Computed values

When the Br_Se defect in orthorhombic Ca4N2Se [Cmcm] (site fraction 1/4) is calculated with DD-RSH-CAM, the calculated widest gap near the Fermi level is 0.840 eV and the calculated gap between filled and empty levels is 0.000 eV.
We ran HSE06 on the V_Mn^0 defect in tetragonal Rb3Mn2Br7 [I4/mmm] (24-atom host supercell) (remark: not the ground state) and found that its calculated widest gap near the Fermi level is 1.673 eV, its calculated gap between filled and empty levels is 0.000 eV, its net spin moment of the cell is 13 μB and its largest spin moment on one atom is 4.399 μB.